DFT results

According to r²SCAN+rVV10, the reaction O-InMe(dmp)* + H2O → O-In(OH)(dmp)* + CH4 (co-reactant's ligand exchange; following O-H* + InMe2(dmp) → O-InMe(dmp)* + CH4; the grafted In is bonded to one O of the surface; dmp = 3-dimethylaminopropyl) on α-cristobalite SiO2(101) with 4.9 single silanols per nm² (1.63 nm² cell) has a slab HOMO energy vs. vacuum after reaction (any gas-phase product removed) of -6.11 eV, a slab LUMO energy relative to vacuum after the reaction step (any gaseous product removed) of -1.04 eV and a change in outward dipole moment per cell from the pre-reaction to the post-reaction surface (any gaseous product removed) of 0.23 e Å.

According to r²SCAN+rVV10, the reaction O-H* + (O)2Ti(OiPr)2* → (O)3Ti(OiPr)* + iPrOH (later ligand exchange; following O-H* + Ti(OiPr)4 → O-Ti(OiPr)3* + iPrOH and then O-H* + O-Ti(OiPr)3* → (O)2Ti(OiPr)2* + iPrOH; the grafted Ti is bonded to two O and one OH of the surface) on hydroxylated α-Al₂O₃(0001) surface bearing 15.3 bridging OH per nm² (cell area 1.37 nm²) has a slab HOMO energy vs. vacuum after reaction (any gas-phase product removed) of -5.73 eV, a slab LUMO energy relative to vacuum after the reaction step (any gaseous product removed) of -1.18 eV and a change in outward dipole moment per cell from the pre-reaction to the post-reaction surface (any gaseous product removed) of 0.05 e Å.

According to r²SCAN+rVV10, the reaction N-TaCl4* + N2H4 → N-TaCl3(NHNH2)* + HCl (co-reactant's ligand exchange; following N-H* + TaCl5 → N-TaCl4* + HCl; the grafted Ta is bonded to one N of the surface; one surface proton has also moved) on β-phase Si₃N₄(0001) at coverages of 6.0 NH₂ nm⁻² and 6.0 NH nm⁻² (cell area 1.50 nm²) (remark: other bonds change too) has a slab HOMO energy vs. vacuum after reaction (any gas-phase product removed) of -5.35 eV, a slab LUMO energy relative to vacuum after the reaction step (any gaseous product removed) of -3.29 eV and a change in outward dipole moment per cell from the pre-reaction to the post-reaction surface (any gaseous product removed) of 0.49 e Å.

At the r²SCAN+rVV10 level, the etch step (*Ge)GeCl3 + HCl(g) → *GeH + GeCl4(g) (HCl breaking the last Ge-Ge back bond) on Ge(111) surface with each topmost Ge atom bonded to one H atom (cell area 1.25 nm²) (remark: its k-points omit Γ, so the gap may be too wide) shows a slab HOMO energy vs. vacuum before the reaction step of -5.34 eV, an E_LUMO − E_vac of the slab before reaction of -3.85 eV and a slab HOMO energy vs. vacuum after reaction, with any gas-phase product removed of -4.69 eV.

According to r²SCAN+rVV10, the reaction Si2H6(g) → SiH3* + SiH3* (dissociative adsorption; SiH3 goes to the Si atom and SiH3 to the C atom) at two bonded surface atoms (bare Si and bare C) on 4H-SiC(11-20) passivated with hydrogen except at the sites involved (cell area 1.07 nm²) (remark: its k-points omit Γ, so the gap may be too wide) has a slab HOMO energy vs. vacuum before reaction of -5.05 eV, a vacuum-referenced LUMO level of the slab prior to the reaction of -3.04 eV, a slab HOMO energy vs. vacuum after reaction (any gas-phase product removed) of -5.85 eV and a slab LUMO energy relative to vacuum after the reaction step (any gaseous product removed) of -1.95 eV.

At the r²SCAN+rVV10 level, the etch step (*NH)2(*O)SiF + HF(g) + HF(g) → (*NH)2SiF2 + *OH + HF(g) (HF breaking the Si-O back bond, with a second HF as the proton's relay) on amorphous Si₂N₂O surface bearing 1.7 NH₂ groups, 3.4 OH groups and 3.4 NH groups per square nanometer (Si center with initial d(Si–F) = 1.59 Å, d(Si–O) = 1.64 Å and d(Si–N) = 1.69, 1.71 Å, breaking the 1.64 Å bond, cell area 1.18 nm²) (remark: its edge-sharing tetrahedra may be unusually reactive; one patch of a glass that a learned potential made; one site of one small amorphous model; the surface is metastable, as it has a lower form) shows a slab HOMO energy vs. vacuum after reaction, with any gas-phase product removed of -5.69 eV, a lowest unoccupied energy level of the slab relative to vacuum after the reaction step and removal of any gaseous product of -1.25 eV and a change in outward dipole moment per cell after the reaction step and removal of any gaseous product, relative to the surface before the step of -0.10 e Å.

At the r²SCAN+rVV10 level, the etch step (*Si)2SiCl2 + HCl(g) → (*Si)SiCl3 + *SiH (HCl breaking the Si-Si back bond; once the site has reacted with 1 Cl2) on Cl-terminated Si₀.₅Ge₀.₅(100)-(2×1) with one Cl per dimer atom (Si site with initial bond lengths Si–Cl 2.04 and 2.06 Å, Si–Si 2.33 and 2.33 Å, cleavage of the 2.33 Å bond, 1.22 nm² surface cell) (remark: includes the strain of a crowded layer; its k-points omit Γ, so the gap may be too wide; one random arrangement of the alloy) shows a slab HOMO energy vs. vacuum before the reaction step of -6.28 eV and an E_LUMO − E_vac of the slab before reaction of -4.86 eV.

At the r²SCAN+rVV10 level, the etch step (*Si)3Si(OH) + HF(g) → (*Si)2SiF(OH) + *SiH (HF breaking the Si-Si back bond) on OH-Si(111) (every atop Si site bearing one OH) (cell area 1.15 nm²) (remark: its k-points omit Γ, so the gap may be too wide) shows a slab HOMO energy vs. vacuum before the reaction step of -4.56 eV and an E_LUMO − E_vac of the slab before reaction of -3.26 eV.

At the r²SCAN+rVV10 level, the etch step *Ge + *OH + HBr(g) → *Ge-Br + H2O(g) (HBr turning OH into H2O; once the site has reacted with 1 HBr) on clean rutile GeO₂(110) surface (cell area 1.07 nm²) (remark: sensitive to the slab's thickness) shows a slab HOMO energy vs. vacuum after reaction, with any gas-phase product removed of -8.03 eV, a lowest unoccupied energy level of the slab relative to vacuum after the reaction step and removal of any gaseous product of -6.29 eV and a change in outward dipole moment per cell after the reaction step and removal of any gaseous product, relative to the surface before the step of -0.27 e Å.

According to r²SCAN+rVV10, the etch step *Al + *NH + HF(g) + HF(g) → *Al-F + *NH-H + HF(g) (HF splitting its H-F bond over Al and NH, with a second HF as the proton's relay) on (10-10) surface of AlN with one OH bonded to each outermost aluminum atom and one H to each outermost nitrogen atom (cell area 0.93 nm²) (remark: the surface is metastable, as it has a lower form) has a slab HOMO energy vs. vacuum before the reaction step of -6.95 eV and an E_LUMO − E_vac of the slab before reaction of -1.85 eV.